We ran r2SCAN+rVV10 on the Y-Bi compound Y7Bi4 (C2/m) and found that its magnetisation is 0.16 T and its spin polarisation at Fermi level is 23 %.
We ran DFT-r2SCAN on the La-Ag-In compound La5Ag2In (I4/mcm) and found that its magnetisation is 0.046 T and its spin polarisation at Fermi level is -1 %.
When N4Pa3Se (P4/mmm) is calculated with DFT-r2SCAN, the magnetisation is 0.089 T and the spin polarisation at Fermi level is 100 %.
When the barium chromium tungsten oxide BaCrWO6 (C2) is calculated with r2SCAN+U, the magnetisation is 0.18 T.
We ran r2SCAN+U on LiMn2O14P4 (P1) and found that its magnetisation is 0.33 T.
When CeCrO8P2 (P-3) is calculated with r2SCAN+U, the magnetisation is 0.16 T.
When B4CaCr3O12 (R32) is calculated with r2SCAN+U, the magnetisation is 0.49 T and the spin polarisation at Fermi level is 100 %.
When the Ni-Pd-Pt compound Ni5Pd4Pt (P4/mmm) is calculated with DFT-r2SCAN, the magnetisation is 0.55 T and the spin polarisation at Fermi level is -77 %.
We ran r2SCAN+U on Cs2N4NiO12 (P-1) and found that its magnetisation is 0.077 T.
We ran r2SCAN+U on Cs3NpF7 (Cm) and found that its magnetisation is 0.13 T.
We ran r2SCAN+U+rVV10 on Li2CaMnCl8 (P-1) and found that its magnetisation is 0.13 T.
When Sc2FeCo5B2 (P4/mbm) is calculated with DFT-r2SCAN, the magnetisation is 0.52 T and the spin polarisation at Fermi level is 28 %.